We ran r2SCAN+rVV10 on a Pca2_1 Hf$_{0.5}$Zr$_{0.5}$O$_{2}$(111) ferroelectric capacitor with Cr(111) electrodes under short-circuit boundary conditions (6-cation-layer monodomain ordered-alloy film, abrupt interfaces, body-centered cubic chromium strained to match, cubic fluorite as the polarization reference) (remark: not checked against measurements; the electrode is strained by up to 6.0%) and found that its out-of-plane polarization at the film center normalized to the bulk value is 119 %.